First-principles data

| formula | space group | functional | remark | formation energy [eV/atom] |
|---|---|---|---|---|
| WMoSe4 | C2/m, monoclinic | LDA | doubtful: it includes the strain energy of another functional's geometry | -0.61 |